amorphous HfO2 with 6.7 OH per nm², reaction O-H* + Hf(MeCp)2Me(OMe) → O-Hf(MeCp)2Me* + MeOH (Hf(MeCp)2Me(OMe) = methoxo(methyl)bis(methylcyclopentadienyl)hafnium) at a full inhibitor layer of acetylacetone (enol) (bound by Hacac + OH* → C5H7O2* + H2O; 3.3 per nm²), 1.19 nm² cell, gas at 10 Pa | transition-state theory on rev-vdW-DF2//r²SCAN+rVV10 (remark: not checked against measurements; a higher saddle may lie on the way; a lower path may exist; a spectator ligand has slipped on or left its metal; a surface atom is drawn up, over an unknown barrier; an unconfirmed saddle; one patch of a glass that a learned potential made; with estimated vibrations) | log10(k/s⁻¹) from the adsorbed state at 250 °C -20.3